First-principles data

Formula; Case; Theory; Remark; Closest bonding distance of adsorbate I to surface Cu [Å]; Closest bonding distance of adsorbate B to surface Cu [Å]; Largest change in boron-iodine bond length on adsorption [Å]
BI3 on the bare copper (111) surface; non-dissociative adsorption, θ = 1.14 nm⁻²; r2SCAN+rVV10; at best metastable, as a reacted form is lower in r2SCAN+rVV10; 2.75; 2.15; 0.298